Simulation summary

[RPBE on r2SCAN geometries] titanium disilicide (TiSi2) [Fddd, orthorhombic], substitutional Pt on the Ti site at a stacking fault on the (001) plane, 1/4[110] shift, indexed in the cell with c > a > b (remark: not checked against measurements): segregation energy at the site closest to the fault plane (negative = bound) = -0.248 eV
[r2SCAN+rVV10//rev-vdW-DF2] SiFN(CH3)2* dissociation into N(CH3)2* and SiF* on the Co/Si-terminated CoSi(100) surface (remark: the same calculation in rev-vdW-DF2 missed its lab check; the slab's lower magnetic state isn't used): barrier height from the adsorbed reactant to the transition state = 1.12 eV
[PBEsol + Kubo-Greenwood] tantalum mononitride (TaN) [Fm-3m, cubic], H randomly substituted for N, mean over directions with stationary atoms, defect-to-lattice-site ratio 2.9:100, or 6% of the nitrogen positions (remark: not checked against measurements; may be somewhat high, as the method gives the perfect crystal a resistivity too; the perfect host distorts too; part may come from the host's own distortion): electrical resistivity in the T → 0 limit = 57.9 μΩ-cm, specific residual resistivity of the defects ρ0/c = 20 μΩ cm per % of sites
[LAK on r2SCAN geometries] low-density a-InGaZnO4 (ρ = 4.75 g/cm³), O atom (bonded to 2 In and 2 Zn; 2.89 Å from the defect) at an O vacancy (charge 0; the missing O was bonded to 2 In, 1 Ga and 1 Zn; nearest metals Zn at 1.8 Å, Ga at 1.9 Å, In at 2.6 Å, In at 2.6 Å and Ga at 3.3 Å) (remark: such values missed their lab check; a learned potential made the glass): nuclear quadrupole coupling constant C_Q of ¹⁷O = -2.74 MHz
[transition-state theory on r2SCAN+rVV10] amorphous Al2O3 with 7.2 OH per nm², reaction [C5H7O2]* + Mo(CO)6 → [C5H7O2]Mo(CO)5* + CO at a full inhibitor layer of acetylacetone (enol) (bound by Hacac + OH* → C5H7O2* + H2O; 3.6 per nm²), 1.11 nm² cell, gas at 10 Pa (remark: not checked against measurements; one patch of a glass that a learned potential made; the slab has a lower form; with estimated vibrations): log10 of the site-normalized net reaction rate in s⁻¹ at 150 °C, with competing channels neglected = -9.7, log10 of the site-normalized net reaction rate in s⁻¹ at 250 °C, with competing channels neglected = -7.8, log10 of the site-normalized net reaction rate in s⁻¹ at 350 °C, with competing channels neglected = -6.5
[transition-state theory on r2SCAN+rVV10] clean (110) surface of molybdenum, reaction Mo(CO)6 → Mo(CO)6* (between the inhibitors) at a full inhibitor layer of C6H6 (bound by C6H6 → C6H5* + ½ H2; 2.6 per nm²), 1.54 nm² surface unit cell, gas-phase pressure of 10 Pa (remark: not checked against measurements; from a constrained structure, not a true saddle; the inhibitors move aside, over an unknown barrier; the top may be a constrained point on the way into the layer; with estimated vibrations): log10 of the site-normalized net reaction rate in s⁻¹ at 150 °C, with competing channels neglected = -4.9, log10 of the site-normalized net reaction rate in s⁻¹ at 250 °C, with competing channels neglected = -4.3, log10 of the site-normalized net reaction rate in s⁻¹ at 350 °C, with competing channels neglected = -3.9
[r2SCAN+rVV10] SiI4 adsorption on OH- and H-covered Si(100)-2×1, one OH and one H per dimer, all OH on the same side of the row, not dissociated, surface concentration 0.85E14 cm-2: net Bader charge of the adsorbate = 0.06 e, adsorption-induced vacuum level shift = 0.00 eV
[r2SCAN on r2SCAN+rVV10 geometries] bare TiN(100), Si atom (bonded to 3 C and Cl) of intact adsorbed SiMe3Cl, coverage 0.86 per nm² (remark: at best metastable, as a reacted form is lower): Bader effective charge of silicon in the ground state = 2.80 e
[r2SCAN+rVV10] Si0.5Ge0.5(100)-(2×1), with one Cl on each dimer atom, etch step (*Ge)(*GeCl)(*Si)SiCl + HCl(g) → (*Ge)(*GeCl)SiCl2 + *SiH (HCl breaking the Si-Si back bond), 1.22 nm² cell (remark: one random arrangement of the alloy): zero-point energy correction to the activation barrier, relative to the adsorbed state = -0.06 eV, difference in zero-point vibrational energy between the transition state and the separated reactants = -0.03 eV, ZPE contribution to the adsorption energy of the unreacted adsorbed state = 0.03 eV, ΔE_ZPE for the reaction, from isolated reactants to product = 0.06 eV
[detailed balance with unit sticking on r2SCAN+rVV10//rev-vdW-DF2] O2 adsorbed on Si-terminated Mo5Si3(110) (remark: the same calculation in rev-vdW-DF2 missed its lab check on binding energies; some starts fell apart, so it may be short-lived): base-10 logarithm of the desorption rate constant in s⁻¹ at 200 °C = -12.4, base-10 logarithm of the desorption rate constant in s⁻¹ at 300 °C = -7.4, base-10 logarithm of the desorption rate constant in s⁻¹ at 400 °C = -3.9
[transition-state theory on optB88-vdW//r2SCAN+rVV10] clean (0001) surface of ruthenium, bis(cyclopentadienyl)dimethylhafnium adsorbed on a full inhibitor layer of pyridine (bound by pyridine → pyridine*; 2.5 per nm²), lateral cell area: 1.57 nm² (remark: not checked against measurements; with estimated vibrations): activation energy of non-dissociative desorption at 250 °C (Arrhenius) = 0.78 eV, log10 k_des (k_des in s⁻¹) for desorption of the intact molecule at 150 °C = 8.5, log10 k_des (k_des in s⁻¹) for desorption of the intact molecule at 250 °C = 10.3, log10 k_des (k_des in s⁻¹) for desorption of the intact molecule at 350 °C = 11.5
[harmonic transition-state theory on optB88-vdW//rev-vdW-DF2] dissociation of Ni(cyclo[C(CHCH3)CHCHCHCH])* into Ni* and cyclo[C(CHCH3)CHCHCHCH]* on the Si-terminated NiSi2(111) surface (remark: the same calculation in rev-vdW-DF2 missed its lab check on barriers): base-10 logarithm of the per-site reverse rate constant in s⁻¹ at 300 °C and unit coverages = 12.5
[r2SCAN ΔSCF on r2SCAN+rVV10 geometries] hydroxylated monoclinic HfO2(-111), with 2.3 terminal OH and 2.3 bridging OH per nm², C atom (in CO2; bonded to 2 O, and to O of the surface) of reacted CO2 (turned into CHO3 (with OH from the slab, on Hf)), coverage 0.76 per nm² (remark: not checked against measurements; other products may be lower; less sure, as electrons probably drifted into a level that the hole pulls down): C 1s core-level shift with respect to C bound to 2 O atoms in gaseous CO2 = -2.28 eV, core-hole screening part of the C 1s CLS relative to C coordinated to 2 O in an isolated CO2 molecule = -2.68 eV
[RPBE on r2SCAN geometries] niobium metal (Nb) [Im-3m, cubic], (112) coherent twin boundary, after lateral rigid-body translation from the ideal structure, 2% in-plane biaxial tensile strain (remark: not checked against measurements): fault energy per unit area = 227 mJ/m²
[r2SCAN+rVV10//rev-vdW-DF2] the reaction BOC(CH3)(CHC(CH3)(O))* → acac* + B* on Rh(211), acac: acetylacetonate (remark: not checked against measurements; the slab's lower magnetic state isn't used): reaction energy for separately adsorbed reactants and products = 0.37 eV
[ωB97M-V without VV10//ωB97X-D3(BJ)] gaseous ZnCl(NC4H8), name: chloro(pyrrolidino)zinc (remark: not checked against measurements): orientationally averaged static electronic polarizability = 14.0 Å3